Task: estimate the r2SCAN+rVV10 result for a surface In atom (bonded to 5 O; 1.4 Å below the surface's top heavy atom) of a-InGaZnO4 (6.9 OH/nm²) (remark: one small patch, and a learned potential made the glass; the surface is metastable, as it has a lower form).
Answer: d_min(In–O) 2.05 angstrom and longest In–O bond length 2.23 angstrom

Q: What does ωB97M-V//r2SCAN+rVV10 give for the reaction O-Hf(NEt2)3* → O-Hf(NEt2)(NEtCHMe)* + HNEt2 (hydrogen transfer between ligands; following O-H* + Hf(NEt2)4 → O-Hf(NEt2)3* + HNEt2; the grafted Hf is bonded to one O and one OH of the surface) on α-cristobalite SiO2(101) with 4.9 single silanols per nm² (1.63 nm² cell) (remark: not checked against measurements)?
A: The forward activation energy is 1.70 eV.

Q: What does r2SCAN + T-matrix and Boltzmann transport give for gadolinium at a substitutional site (Gd_Si) in silicon (Si) (q = +1, Gd relaxed off-site, no electron–phonon scattering) (remark: this method missed its lab check on dopants that give free carriers)?
A: The κph (T = 300 K, n_def = 1 × 10¹⁷ cm⁻³) is 163 W m⁻¹ K⁻¹, the lattice component of the thermal conductivity at room temperature with 1 × 10¹⁸ defects per cm³ is 150 W m⁻¹ K⁻¹, the κL at room temperature with 1 × 10¹⁹ defects/cm³ is 109 W m⁻¹ K⁻¹ and the κL at room temperature with 1 × 10²⁰ defects/cm³ is 44.4 W m⁻¹ K⁻¹.

Q: What does HSE06 hybrid DFT give for diffusion of interstitial silver in orthorhombic hafnium oxide (HfO2) (space group Pca21, no. 29) (path: the lowest for long-range travel along one line, charge +1) (remark: not checked against measurements)?
A: The diffusion barrier is 1.30 eV.

Task: estimate the HSE06 on r2SCAN geometries result for a Zn atom (bonded to 3 O; to 4 O without the defect; 1.93 Å from the defect) at an O vacancy (charge 0; the missing O was bonded to 1 In, 1 Ga and 2 Zn; nearest metals Ga at 1.7 Å, Zn at 1.8 Å, Zn at 1.9 Å, In at 2.6 Å and Ga at 3.3 Å) in amorphous mixed oxide of indium, gallium and zinc in the atomic proportions 3:1:2 (remark: such values missed their lab check; a learned potential made the glass).
Answer: ⁶⁷Zn quadrupole coupling constant (C_Q) -18.9 MHz

Q: What does harmonic transition-state theory on rev-vdW-DF2 give for the dissociation of adsorbed CH2NC(CH3)NC into adsorbed CHNC(CH3)NC and H on Ru(0001) (remark: this method missed its lab check on barriers)?
A: The log10 of the forward rate coefficient in s⁻¹ at 200 °C is 11.5, the log10 of the forward rate coefficient in s⁻¹ at 300 °C is 11.8, the log10 of the forward rate coefficient in s⁻¹ at 400 °C is 12.0 and the log10(k_rev/s⁻¹) at 300 °C, per site at unit coverages is 7.6.